Simulation summary

Q: What does r2SCAN give for RbPtTl3 [Pm-3m]?
A: The volume is 32.3 A^3/atom.

Task: estimate the PBE result for CaBeSiS4 [I-4].
Answer: volume 21.2 A^3/atom